DFT results

Compound, Space group, Theory, Result
Rh5Zn3, Cmmm, r2SCAN meta-GGA, n(Rh 4d) per atom summed over filled states 8.5; centre of gravity of the occupied Rh 4d states with respect to the Fermi energy -2.35 eV; n(Zn 3d) per atom summed over filled states 10; centre of gravity of the occupied Zn 3d states with respect to the Fermi energy -6.84 eV
RbPt(SO4)2, P-1, r2SCAN meta-GGA, a-axis electron effective mass 2.9 m_0
La2Zn4Al3Si, P-4m2, r2SCAN meta-GGA, ε2^inter(3 eV) 17; ε2^inter(5 eV) 7.5
LaY2Al3, P4/mmm, r2SCAN meta-GGA, "intraband plasma frequency 3.10 eV; root-mean-square Fermi velocity 4.78 ×10⁵ m/s; ρ0 × λ 26.4 ×10⁻¹⁶ Ω m²; ωp,min 2.40 eV; highest plasma frequency ωp in any direction 3.40 eV; best-axis ρλ 22.6 ×10⁻¹⁶ Ω m²"